Computed values

MnTe (Fm3̄m), under biaxial strain of +0.5% in the (111) plane; DFT-HSE06 (remark: not the ground state); calculated energy band gap: 0.00 eV [measured: unstrained MnTe (P63/mmc): band gap 1.3 eV (approximate)]
Ge₃CO₈ (C2), cell parameters taken from Si₃CO₈; MACE-MPA-0 (machine-learned potential); compression modulus: 44 GPa